Crystal & Space group & Case & Method & Remark & Result \\
\hline
rhombohedral GeBi$_2$Te$_4$ & R-3m & +2% equibiaxial strain in (10-10) & r2SCAN+rVV10 & - & hole eff. mass (directional harmonic avg.) 0.304 m₀; E$_{strained}$ − E$_{unstrained}$ 4.584 meV atom⁻¹; direction-averaged in-plane stress σ$_{ip}$ (positive for tension) 1.077 GPa \\
C19Cr2Fe3O19Sb2 & P-1 & -2% uniaxial strain along [010] & LDA & doubtful & hole eff. mass (directional harmonic avg.) 3.972 m₀ \\
tetragonal AgCuAl$_2$S$_4$ & I-42m & biaxially strained by +1.5% in the (001) plane, cell otherwise fixed & MS1 & - & hole eff. mass (directional harmonic avg.) 0.820 m₀ \\
NaYSSe & R3m & - & LDA & - & hole eff. mass (directional harmonic avg.) 0.495 m₀; median energy of optical transitions 5.378 eV \\
orthorhombic C$_6$H$_5$I$_2$N & P2$_1$2$_1$2$_1$ & biaxially strained by +2% in the (010) plane, cell otherwise fixed & rVV10 & - & hole eff. mass (directional harmonic avg.) 3.900 m₀; E$_{strained}$ − E$_{unstrained}$ 0.873 meV atom⁻¹; direction-averaged in-plane stress σ$_{ip}$ (positive for tension) 0.459 GPa \\
cubic Cs$_2$RbLaF$_6$ & Fm-3m & - & PBEsol & doubtful & hole eff. mass (directional harmonic avg.) 1.746 m₀ \\
triclinic C$_{14}$H$_{12}$N$_2$O$_4$ & P-1 & pressurized to 3 GPa & GLLB-SC & - & hole eff. mass (directional harmonic avg.) 2.532 m₀ \\
La5AgSe8 & I-4 & - & r2SCAN & - & hole eff. mass (directional harmonic avg.) 1.203 m₀ \\